Simulation summary

With BEEF-vdW, we obtain for the Ru-Rh-Pt compound Ru2Rh3Pt2 in C2/m a mean density of states in a window of roughly ±0.4 eV centred on EF of 1.371 states/eV per atom.
With MS1, we obtain for a palladium substitutional on nickel (Pd_{Ni}) in Ti-Ni compound Ti2Ni in Fd-3m (1 in 8) a mean density of states in a window of roughly ±0.4 eV centred on EF of 1.154 states/eV per atom.
Calculations on Sc3Se2Si in Immm with DFT (PBEsol) yield a mean density of states in a window of roughly ±0.4 eV centred on EF of 0.339 states/eV per atom, a G_Hill of 55.74 GPa, a polycrystalline Young's modulus (Hill) of 137.7 GPa and a Poisson's ratio (Hill) of 0.235.
With DFT (PBEsol), we obtain for a silicon substitutional on gallium (Si_{Ga}) in Nb-Cr-Ga compound NbCr4Ga in F-43m (1 in 4) a mean density of states in a window of roughly ±0.4 eV centred on EF of 0.621 states/eV per atom.
With HISS, we obtain for Pt substituting for Cu in Nb4Cu3 in Cmmm (1 in 12) a mean density of states in a window of roughly ±0.4 eV centred on EF of 0.649 states/eV per atom.
With DFT-LDA, we obtain for a neutral lanthanum-on-calcium antisite defect (La_{Ca}) in CaLa3Se4 (calcium lanthanum selenide) in Pm-3m (32-atom cell) a mean density of states in a window of roughly ±0.4 eV centred on EF of 0.453 states/eV per atom.
Calculations on the Mo-Al compound MoAl5 in P6_322 with rVV10 yield a mean density of states in a window of roughly ±0.4 eV centred on EF of 0.201 states/eV per atom.
Calculations on a niobium substitutional on tungsten (Nb_{W}) in ZnWF6 (zinc tungsten fluoride) in R-3 (1 in 4) with DFT (PBEsol) yield a mean density of states in a window of roughly ±0.4 eV centred on EF of 1.004 states/eV per atom.
Calculations on a zinc substitutional on gallium (Zn_{Ga}) in Ca-Mg-Ga compound Ca2Mg3Ga in R-3m (1 in 4) with OFR2 yield a mean density of states in a window of roughly ±0.4 eV centred on EF of 0.596 states/eV per atom.
With DFT (PBEsol), we obtain for Ge substituting for P in AgCuPS4 in I-4 (1 in 5) a mean density of states in a window of roughly ±0.4 eV centred on EF of 0.601 states/eV per atom.
With r2SCAN meta-GGA, we obtain for the Zr-Ni-Au compound Zr8Ni3Au in C222 a mean density of states in a window of roughly ±0.4 eV centred on EF of 1.099 states/eV per atom.
With DFT (PBEsol), we obtain for a hafnium substitutional on titanium (Hf_{Ti}) (next to 6 Al, 2 Cu and 4 Ti) in Ti-Cu-Al compound Ti6CuAl5 in Cmmm (1 in 18) a mean density of states in a window of roughly ±0.4 eV centred on EF of 0.902 states/eV per atom.